{"formula": "FrRb2TaTe4 (francium rubidium tantalum telluride)", "sg": "I-42m", "case": "(001) surface plane, 9.2 Å film", "xc": "r2SCAN", "surface energy [J/m²]": 0.14}
{"formula": "Cu2SnS3 (copper tin sulfide)", "sg": "Cmc2_1", "case": "(100) surface plane, 11.4 Å film", "xc": "r2SCAN", "surface energy [J/m²]": 0.28}
{"formula": "Ta-Sn compound TaSn2", "sg": "P6_422", "case": "(0001) surface plane, 9.8 Å film", "xc": "r2SCAN-L", "remark": "doubtful: it includes the strain energy of another functional's geometry", "surface energy [J/m²]": 1.18}
{"formula": "YScN2 (yttrium scandium nitride)", "sg": "I4_1/amd", "case": "(110) surface plane, 6.6 Å film", "xc": "r2SCAN+D3(BJ)-ATM", "surface energy [J/m²]": 2.42}
{"formula": "(11-20) BrCuO2 surface", "sg": "R-3m", "case": "6.3 Å film", "xc": "MACE-MPA-0 (machine-learned potential)", "surface energy [J/m²]": 0.24}
{"formula": "(001) Ag2O4P surface", "sg": "Fddd", "case": "5.9 Å film", "xc": "r2SCAN", "surface energy [J/m²]": 0.71}
{"formula": "Cs6AlSb3", "sg": "P21/m", "case": "(010) surface, 9.7 Å film", "xc": "r2SCAN+rVV10", "remark": "doubtful: it includes the strain energy of another functional's geometry", "surface energy [J/m²]": 0.36}
{"formula": "Rh-Pd compound Rh2Pd", "sg": "I4/mmm", "case": "(100) surface plane, 8.1 Å film", "xc": "PET-MAD-S 1.6 (machine-learned potential)", "surface energy [J/m²]": 2.33}
{"formula": "Lu5Ir2", "sg": "C2/c", "case": "(001) surface, 10.4 Å film", "xc": "BLYP", "remark": "doubtful: it includes the strain energy of another functional's geometry", "surface energy [J/m²]": 1.11}
{"formula": "Y-Sc-Ir compound YSc2Ir3", "sg": "P4/mmm", "case": "(110) surface plane, 9.1 Å film", "xc": "LDA", "remark": "doubtful: it includes the strain energy of another functional's geometry", "surface energy [J/m²]": 1.96}
{"formula": "Ba-La compound BaLa4", "sg": "I4/mmm", "case": "(101) surface plane, 7.3 Å film", "xc": "PBEsol", "surface energy [J/m²]": 0.76}
{"formula": "CsCaI3", "sg": "R-3c", "case": "(10-10) surface, 5.0 Å film", "xc": "r2SCAN", "surface energy [J/m²]": 0.17}
{"formula": "Co-Pd-Ni compound Co4PdNi", "sg": "P3m1", "case": "(11-20) surface plane, 7.6 Å film", "xc": "r2SCAN", "surface energy [J/m²]": 2.12}
{"formula": "(11-20) δ-Al3Ni2 surface", "case": "8.0 Å film", "xc": "PBEsol", "surface energy [J/m²]": 1.90}
{"formula": "Pt-Cu compound PtCu6", "sg": "R-3m", "case": "(10-11) surface plane, 10.4 Å film", "xc": "MS-PBEl", "remark": "doubtful: it includes the strain energy of another functional's geometry", "surface energy [J/m²]": 1.62}
{"formula": "Pd-Au compound Pd4Au5", "sg": "I4/mmm", "case": "(100) surface plane, 12.8 Å film", "xc": "EAM (force field)", "surface energy [J/m²]": 1.41}
{"formula": "Co-Pt-Cu-Al compound Co2Pt4CuAl", "sg": "Cm", "case": "(010) surface plane, 5.4 Å film", "xc": "HSE06", "remark": "doubtful: it includes the strain energy of another functional's geometry", "surface energy [J/m²]": 1.79}
{"formula": "In2AlP3 (indium aluminum phosphide)", "sg": "Cmc2_1", "case": "(010) surface plane, 10.5 Å film", "xc": "vdW-DF3-opt1", "remark": "doubtful: it includes the strain energy of another functional's geometry", "surface energy [J/m²]": 0.71}
{"formula": "(010) SbSc3Se2 surface", "sg": "C2/c", "case": "17.6 Å film", "xc": "r2SCAN", "surface energy [J/m²]": 0.88}
{"formula": "(110) B2 ScZn surface", "sg": "Pm-3m", "case": "14.0 Å film", "xc": "LDA", "remark": "doubtful: it includes the strain energy of another functional's geometry", "surface energy [J/m²]": 1.56}
{"formula": "CaMnF6", "sg": "C2/m", "case": "(010) surface, 5.7 Å film", "xc": "PBEsol", "surface energy [J/m²]": 0.47}
{"formula": "(010) ordered Rb0.5K0.5C surface", "sg": "Pnma", "case": "5.7 Å film", "xc": "HISS", "remark": "doubtful: it includes the strain energy of another functional's geometry", "surface energy [J/m²]": 0.25}
{"formula": "MoCoSi (molybdenum cobalt silicide)", "sg": "F-43m", "case": "(110) surface plane, 3.9 Å film", "xc": "LDA", "remark": "doubtful: it includes the strain energy of another functional's geometry", "surface energy [J/m²]": 2.63}
{"formula": "MgZnSe2", "sg": "Pna21", "case": "(110) surface, 10.7 Å film", "xc": "GAM", "remark": "doubtful: it includes the strain energy of another functional's geometry", "surface energy [J/m²]": 0.53}
{"formula": "(110) ordered Mg2.5Zn0.5Cu2 surface", "sg": "P4/mmm", "case": "8.8 Å film", "xc": "optPBE-vdW", "remark": "doubtful: it includes the strain energy of another functional's geometry", "surface energy [J/m²]": 0.92}
{"formula": "Li2RaGeSe4", "sg": "I-42m", "case": "(100) surface, 7.0 Å film", "xc": "HSE06", "surface energy [J/m²]": 0.34}
{"formula": "Sr-Mg-Pd compound SrMgPd2", "sg": "R-3m", "case": "(11-20) surface plane, 6.8 Å film", "xc": "PET-MAD-S 1.6 (machine-learned potential)", "surface energy [J/m²]": 0.99}
{"formula": "(110) Fr2S2Te surface", "sg": "Cmc2_1", "case": "6.4 Å film", "xc": "PBEsol", "surface energy [J/m²]": 0.18}
{"formula": "(100) B2CIr2La surface", "sg": "I4/mmm", "case": "9.6 Å film", "xc": "vdW-DF-cx", "remark": "doubtful: it includes the strain energy of another functional's geometry", "surface energy [J/m²]": 2.52}
{"formula": "(11-20) O2Pu2S surface", "sg": "P-3m1", "case": "7.6 Å film", "xc": "PBEsol", "surface energy [J/m²]": 1.13}
{"formula": "La6In2N (lanthanum indium nitride)", "sg": "Fm-3m", "case": "(111) surface plane, 17.5 Å film", "xc": "mBEEF", "remark": "doubtful: it includes the strain energy of another functional's geometry", "surface energy [J/m²]": 0.71}
{"formula": "(110) CN2NbTi2 surface", "sg": "I4/mmm", "case": "8.6 Å film", "xc": "PBEsol", "surface energy [J/m²]": 1.54}